Simulation summary

compound & space group & theory & formation energy [eV per atom] \\
\hline
barium magnesium zirconium oxide (Ba$_4$MgZr$_5$O$_{15}$) & Cmmm, #65 & r²SCAN+rVV10 & -3.49 \\
Sc4YAlN6 & C2/m & DFT (r2SCAN) & -1.91 \\
cobalt gold oxide (Co$_3$Au$_3$O$_8$) & R32, #155 & DFT (PBEsol) & -0.41 \\
ordered CoGe$_{0.5}$Si$_{0.5}$ & P2$_1$/m, #11 & DFT (PBEsol) & -0.45 \\